Simulation summary

Task: estimate the DFT (r2SCAN) result for substitutional Cd on the Al site (site 2 of 2) in GaAl$_{3}$As$_{4}$ (gallium aluminum arsenide) (space group P$\bar{3}$m1) (sublattice concentration 1/12) (remark: doubtful: it includes the strain energy of another functional's geometry).
Answer: substitution energy 1.07 eV

Q: What does DFT-PBE give for substitutional O on the N site (site 1 of 4) in GaAl$_{3}$N$_{4}$ (gallium aluminum nitride) (space group Pm) (sublattice concentration 1/16)?
A: The substitution energy is -0.55 eV.